r²SCAN on r²SCAN+rVV10 geometries gives a C atom (in CH4AlO; bonded to 3 H and Al) of the adsorbed product of the step O-AlMe2* + H2O → O-AlMe(OH)* + CH4 (earlier: AlMe3 monomer binds at O-H and loses Me as CH4) on hydroxylated α-cristobalite SiO₂(101) (single silanols, 4.9 OH/nm²) (coverage 0.61 per nm²) (remark: the product may have lower forms) a Bader charge on C in the ground state of -0.70 e, a Bader charge on C in the core-hole state, including the charge of the hole of -1.36 e and a change in adsorbate Bader electron population from the ground state to the core-hole state (overestimates electron transfer) of 0.09.

r²SCAN-D4//ωB97X-D3(BJ) gives dissociative electron attachment to gas-phase HfF₃(NH₃) giving HfF₂(NH₃)⁻ (a weakly bound complex of fragments) + F (remark: not checked against measurements) a thermodynamic threshold energy at 0 K of 6.78 eV.

RPBE//r²SCAN+rVV10 gives the reaction Si2H6(g) → Si2H5* + H* (dissociative adsorption) at the two atoms of one dimer (bare Si and bare Si) on clean (2×1)-reconstructed Si₀.₂₅Ge₀.₇₅(001) under −3.0% epitaxial strain, matched to Si (2.36 nm² cell) (remark: not checked against measurements; one random arrangement of the alloy) an adsorption energy of the reactant before it reacts (negative values mean binding) of 0.19 eV and a reaction energy with the separated reactants as the zero of energy, to the product of -1.48 eV.

HSE gives a W-on-As substitution (W_As) in As₂Se₃ (diarsenic triselenide) (space group C2/m) (on the 4i site with 6 Se neighbours at a mean 2.68 Å) (remark: a charge may not be stable; a further charge may be stable; this method missed its lab check) a lower limit of the stable charge states of -4 e.

PBEsol on r²SCAN+rVV10 geometries gives the 180° DW on (213̄0) in wurtzite-type Al₀.₅₈₃Sc₀.₄₁₇N (an IDB* with a kink every 2½ cells, whose step moves those kinks, one random arrangement of 216 sites) (remark: not checked against measurements) a σ_DW of 179 mJ/m².

r²SCAN gives an O atom (neighbours Ga at 1.87 Å (which has 4 O), Ga at 1.88 Å (4 O), Ga at 1.89 Å (4 O); 2.96 Å from the defect) at an O vacancy holding one H (charge 0; as H on metal; the missing O was bonded to 2 Ga and 1 Zn; nearest metals Ga at 1.8 Å, Zn at 2.0 Å, Ga at 2.2 Å, Ga at 2.6 Å and Ga at 2.8 Å) in a-GaZnO (Ga:Zn = 5:1) (remark: not checked against measurements; a learned potential made the glass; this form is never the stable one in HSE06) a ¹⁷O isotropic hyperfine coupling constant of -97.0 MHz, a smallest-magnitude principal component of the oxygen-17 hyperfine interaction of -90.0 MHz, a ¹⁷O hyperfine principal value (intermediate in magnitude) of -90.0 MHz and a largest-magnitude ¹⁷O A-tensor principal component of -111 MHz.

r²SCAN+rVV10 gives germanium-doped ZrO₂, monoclinic P21/c polymorph, 6.25% cation-site doping (clamped to the polar phase's (001) plane at -3% biaxial strain, in its own lowest orientation, one quasi-random Zr30Ge2O64 cell) an average dynamical charge of Ge, Born (transverse) of 4.50 e, an average dynamical charge of Zr, Born (transverse) of 5.30 e and an average dynamical charge of O, Born (transverse) of -2.62 e.

LAK on r²SCAN geometries predicts that an O atom (bonded to 1 In and 2 Zn; 3.47 Å from the defect) at an O vacancy holding one H (charge +1; as H on metal; the missing O was bonded to 1 In, 1 Ga and 2 Zn; nearest metals Ga at 1.9 Å, Zn at 2.4 Å, Zn at 2.5 Å, In at 2.8 Å and Ga at 3.3 Å) in non-crystalline InGaZnO₄ formed by cooling at 270 kelvin per picosecond (remark: such values missed their lab check; a learned potential made the glass) has a ¹⁷O NMR quadrupolar coupling parameter C_Q of 4.36 MHz.